Computed values

r2SCAN+U gives orthorhombic BaMn₃Fe₃O₁₁ [Cmcm, No. 63] a Fe–O nearest-neighbor distance of 1.85 angstrom, a Mn–O nearest-neighbor distance of 1.90 angstrom and a Ba–O nearest-neighbor distance of 2.78 angstrom.
r2SCAN predicts that hexagonal NaCaLuH₆ [P-6, No. 174] has a Lu–H nearest-neighbor distance of 2.16 angstrom, a Na–H nearest-neighbor distance of 2.22 angstrom and a Ca–H nearest-neighbor distance of 2.29 angstrom.
r2SCAN+rVV10 gives monoclinic K₂Na₂NpS₄ [C2/m, No. 12] a Np–S nearest-neighbor distance of 2.68 angstrom, a Na–S nearest-neighbor distance of 2.70 angstrom and a K–S nearest-neighbor distance of 3.10 angstrom.
r2SCAN+rVV10 gives C12H9Cl4NO [P-1] a H–N nearest-neighbor distance of 1.01 angstrom, a H–O nearest-neighbor distance of 1.02 angstrom, a C–H nearest-neighbor distance of 1.08 angstrom, a C–O nearest-neighbor distance of 1.34 angstrom, a smallest carbon–carbon separation d_min of 1.38 angstrom and a C–Cl nearest-neighbor distance of 1.72 angstrom.